At the r2SCAN+D3(BJ)-ATM level, LaPtZnAl₂ (space group #107) shows a DOS within ~0.2 eV of EF of 0.513 states/eV per atom.
According to r2SCAN meta-GGA, Y₄FeRuNi₂ (space group #139) (-1.5% (110) biaxial strain) has a DOS within ~0.2 eV of EF of 0.385 states/eV per atom, an energy difference ΔE with respect to the unstrained lattice of 5.517 meV per atom and an average in-plane normal stress (+ tensile, − compressive) of -3.176 GPa.
At the HSE06 hybrid DFT level, W₇Cu (space group #12) (in the W₇Ag lattice) shows a DOS within ~0.2 eV of EF of 0.335 states/eV per atom.
At the revTPSS level, TiAl3-type TaPd₃ (+3% (001) biaxial strain) shows a DOS within ~0.2 eV of EF of 0.387 states/eV per atom, a mean magnitude of the group velocity on the Fermi surface of 5.046 10⁵ m/s, an energy difference ΔE with respect to the unstrained lattice of 25.54 meV per atom and an average in-plane normal stress (+ tensile, − compressive) of 8.443 GPa.
At the WC level, C40 VSi₂ (+2.4% uniaxial strain parallel to [112̄0]) shows a DOS within ~0.2 eV of EF of 0.566 states/eV per atom.
At the GGA-PBEsol level, B11 TiAu (space group #129) shows a DOS within ~0.2 eV of EF of 0.525 states/eV per atom, a mean magnitude of the group velocity on the Fermi surface of 4.228 10⁵ m/s, an isotropic shear modulus μ (Hill approximation) of 70.05 GPa, a Young's modulus (Voigt–Reuss–Hill average) of 183.7 GPa, a Poisson's ratio (Hill) of 0.311 and a longitudinal sound speed in the polycrystalline material of 4.541 km/s.
According to r2SCAN meta-GGA, Cu3Au-type VIr₃ has a DOS within ~0.2 eV of EF of 0.484 states/eV per atom, a mean magnitude of the group velocity on the Fermi surface of 5.198 10⁵ m/s, a ħω_p (directional average) of 5.581 eV and a mean ρ0 × λ over crystal directions of 10.77 10⁻¹⁶ Ω m².
According to GGA-PBEsol, MgYAu₂Zn₂ (space group #164) has a DOS within ~0.2 eV of EF of 0.452 states/eV per atom, an isotropic shear modulus μ (Hill approximation) of 34.98 GPa, a Young's modulus (Voigt–Reuss–Hill average) of 93.35 GPa, a c11 of 177.9 GPa, a c12 of 95.41 GPa and a c13 of 56.91 GPa.
At the optB86b-vdW level, ZrMoS₄ (space group #8) shows a DOS within ~0.2 eV of EF of 0.593 states/eV per atom.
At the r2SCAN+SOC level, LaSn₂ (space group #227) shows a DOS within ~0.2 eV of EF of 0.739 states/eV per atom.
At the HSE12s level, ordered Zr₀.₅Hf₀.₅Zn₂ (space group #216) (in the ZrTiZn₄ lattice) shows a DOS within ~0.2 eV of EF of 1.092 states/eV per atom.
At the r2SCAN meta-GGA level, Y₃PtZn₂ (space group #164) (in the Sc₃PtZn₂ lattice) shows a DOS within ~0.2 eV of EF of 0.511 states/eV per atom, a ħω_p (directional average) of 4.169 eV, a bare in-plane plasma frequency ωp,ab of 4.385 eV, a c-axis Drude plasma frequency of 3.699 eV, a mean ρ0 × λ over crystal directions of 14.45 10⁻¹⁶ Ω m² and a basal-plane ρλ of 13.47 10⁻¹⁶ Ω m².
According to vdW-DF-cx, ZnNbCu₄ (space group #216) has a DOS within ~0.2 eV of EF of 0.840 states/eV per atom.
According to MS-PBEl, ZrSn₆ (space group #225) (remark: doubtful: the k-mesh, or the interpolation on it, may be too coarse) has a DOS within ~0.2 eV of EF of 0.668 states/eV per atom.
At the OFR2 level, PdAlTe₄ (space group #12) shows a DOS within ~0.2 eV of EF of 0.480 states/eV per atom.
At the SOGGA11 level, Zr₂C (space group #162) shows a DOS within ~0.2 eV of EF of 1.045 states/eV per atom.
According to DFT-LDA, Y₂Ni₆B (space group #225) has a DOS within ~0.2 eV of EF of 0.690 states/eV per atom.
At the GGA-PBEsol level, RuCu₃ (space group #221) (remark: doubtful) shows a DOS within ~0.2 eV of EF of 0.940 states/eV per atom and a mean magnitude of the group velocity on the Fermi surface of 2.667 10⁵ m/s.
At the DFT-LDA level, MoRu (space group #11) shows a DOS within ~0.2 eV of EF of 1.084 states/eV per atom.
At the r2SCAN+rVV10 level, LaIr (space group #63) shows a DOS within ~0.2 eV of EF of 0.239 states/eV per atom and a mean magnitude of the group velocity on the Fermi surface of 2.947 10⁵ m/s.
At the BLYP level, TaS (space group #194) shows a DOS within ~0.2 eV of EF of 0.660 states/eV per atom and a mean magnitude of the group velocity on the Fermi surface of 5.752 10⁵ m/s.
At the GGA-PBEsol level, RuCoPbO6 (space group P312) shows a DOS within ~0.2 eV of EF of 0.410 states/eV per atom, a spin polarization ratio near the Fermi energy of 44.20 %, an isotropic shear modulus μ (Hill approximation) of 51.34 GPa, a Young's modulus (Voigt–Reuss–Hill average) of 129.3 GPa, a c11 of 236.7 GPa and a c12 of 107.8 GPa.
According to LDA (VWN), YGa₂Si₂ (space group #12) has a DOS within ~0.2 eV of EF of 0.443 states/eV per atom.
According to DFT-LDA, HfAgPtPd (space group #47) has a DOS within ~0.2 eV of EF of 0.838 states/eV per atom and a mean magnitude of the group velocity on the Fermi surface of 3.231 10⁵ m/s.